Within hybrid DFT (HSE06), an O vacancy with added 2 H near the interface of Al2O3 on cation-terminated In0.5Ga0.5As(001) (0.1 Å into the In0.5Ga0.5As from interface 1, the upper cation-terminated (001) face of In0.5Ga0.5As against Al2O3) (remark: one site in one model; a metastable level; the passivant doesn't stay bonded at the defect; this method missed its lab check) is found to have a thermodynamic charge-state transition energy (+4/+3) from the valence band top of In0.5Ga0.5As of 0.23 eV.